With r2SCAN+D3(BJ), we obtain for the (100) monoclinic SnAgPd4 surface (C2/m, #12) (thickness t = 16.8 Å) a work function φ of 4.46 eV.
With DFT (PBEsol), we obtain for the (110) tetragonal NiZrHf2 surface (P4/mmm, #123) (thickness t = 8.9 Å) a work function φ of 3.87 eV.